transition-state theory on r²SCAN+rVV10 (no better than guessing on published processes) run on bare Cu(111) versus amorphous SiO2 with 4.1 OH per nm², initial uptake of dichlorobis(cyclopentadienyl)hafnium after the inhibitor acetic acid (100 Pa; a layer with a one-molecule gap in each cell wherever it stays), precursor at 10 Pa (remark: this method missed its lab check on sticking probabilities; first steps on ideal surfaces, not a film's selectivity; one patch of a glass that a learned potential made; the reference surface relaxed to a lower form; the slab has a lower form; this approach missed its lab check on selectivity; uptake on Cu(111) may be too low; uptake on SiO2 may be too high) finished: base-10 logarithm of the uptake rate on Cu(111) relative to SiO2 at 150 °C = -4.3, base-10 logarithm of the uptake rate on Cu(111) relative to SiO2 at 250 °C = -3.3